pristine (100)-oriented Si0.5Ge0.5 surface with p(2×2)-ordered asymmetric dimers, one impact of a neutral 50 eV Ar atom, θi = 0°, aim point 0.1 Å off the centre of the largest gap between the top atoms, impact parameters 0.51 Å to Ge (2.9 Å below the top) and 1.52 Å to Ge (4.3 Å below the top), T = 0 K, depth zero at the host's topmost atom and positive inward; r2SCAN molecular dynamics (remark: one trajectory, not a mean); Ek(projectile) at t = 28.8 fs: 11.88 eV; Ek(projectile) at t = 53.6 fs: 10.30 eV; Ek(projectile) at t = 85.5 fs: 8.02 eV; Ek(projectile) at t = 115.4 fs: 9.25 eV; Ek(projectile) at t = 144.4 fs: 9.38 eV
α-quartz SiO2(0001), 9.7 geminal silanols/nm², after OH → Cl exchange of 9.7 per nm², one impact of a neutral 25 eV Ar atom, normal incidence, aimed 0.1 Å from the highest Si atom, on a line passing 1.31 Å from an Cl 1.5 Å above the top and 0.10 Å from an Si at the top, slab at 0 K, depths below the host's highest atom, negative above it; r2SCAN molecular dynamics (remark: one trajectory, not a mean); Ek(projectile) at t = 1.2 fs: 25.00 eV; Ek(projectile) at t = 7.1 fs: 24.89 eV; Ek(projectile) at t = 13 fs: 24.04 eV; Ek(projectile) at t = 19 fs: 20.26 eV; Ek(projectile) at t = 24.1 fs: 14.94 eV; Ek(projectile) at t = 26.9 fs: 12.78 eV
bare W(100), one impact of a neutral 25 eV He atom, incident along the normal, on a line that passes 0.93 Å from W at the top and 1.44 Å from W 1.5 Å below the top, slab at 0 K, depths below the host's highest atom, negative above it; r2SCAN molecular dynamics (remark: one trajectory, not a mean); Ek(projectile) at t = 0.4 fs: 24.97 eV; Ek(projectile) at t = 2.2 fs: 24.90 eV; Ek(projectile) at t = 4.1 fs: 24.72 eV; Ek(projectile) at t = 6 fs: 23.92 eV; Ek(projectile) at t = 8 fs: 17.36 eV; Ek(projectile) at t = 10.4 fs: 18.39 eV
Si(100)-(2×1):Cl with one Cl per dimer Si atom, one impact of a neutral 50 eV Kr atom, incident at 0° to the surface normal, trajectory 1.91 Å and 0.14 Å from two Si atoms at 1.2 Å and 2.5 Å below the top respectively, 0 K slab, depth zero at the host's highest atom and increasing inward; r2SCAN molecular dynamics (remark: one trajectory, not a mean); Ek(projectile) at t = 1.2 fs: 50.04 eV; Ek(projectile) at t = 7.3 fs: 49.95 eV; Ek(projectile) at t = 13.3 fs: 49.48 eV; Ek(projectile) at t = 19.4 fs: 48.45 eV; Ek(projectile) at t = 25.6 fs: 47.52 eV; Ek(projectile) at t = 31.8 fs: 47.63 eV
bare TiN(100), one impact of a neutral 25 eV H atom, incident along the normal, aimed at a point 0.1 Å from the highest Ti atom, on a line that passes 0.10 Å from Ti 0.2 Å below the top and 0.10 Å from N 2.2 Å below the top, slab at 0 K, depths below the host's highest atom, negative above it; r2SCAN molecular dynamics (remark: the pseudopotentials make the closest collision's repulsion too high; one trajectory, not a mean; leaves out the loss to the electrons, which may be larger); Ek(projectile) at t = 0.1 fs: 25.67 eV; Ek(projectile) at t = 1 fs: 26.40 eV; Ek(projectile) at t = 1.9 fs: 26.46 eV; Ek(projectile) at t = 2.8 fs: 17.33 eV; Ek(projectile) at t = 3.5 fs: 0.50 eV; Ek(projectile) at t = 4.5 fs: 21.37 eV